1. TaWMo14 in P4/mmm: r2SCAN density of states within about 0.4 eV of the Fermi level 0.539 states/eV per atom
2. Ba<sub>2</sub>O<sub>5</sub>RbTa in Immm, (010) face, film 12.9 angstroms in thickness: LDA (remark: doubtful: it includes the strain energy of another functional's geometry) surface energy 0.9 J/m2
3. MnS<sub>2</sub>, two-dimensional structure: MS-B86bl ionization energy 5.8 eV
4. GaGeLaZn<sub>2</sub> in P4/nmm, neutral vacancy on the Ge sublattice (V<sub>Ge</sub>), 40 atoms per supercell: r2SCAN density of states within about 0.4 eV of the Fermi level 0.257 states/eV per atom